Calculated properties

| formula | symmetry | functional | remark | result |
|---|---|---|---|---|
| Zr3Al2 | P4_2/mnm, tetragonal | r²SCAN+rVV10//rev-vdW-DF2 | - | formation enthalpy at 298 K including harmonic vibrational contributions -0.450 eV atom⁻¹ |
| TaH2 | Fm-3m, cubic | RPBE//rev-vdW-DF2 | not checked against measurements | harmonic-phonon reaction enthalpy for formation from solid Ta and H2 gas (298 K, 1 bar) 0.036 eV atom⁻¹ |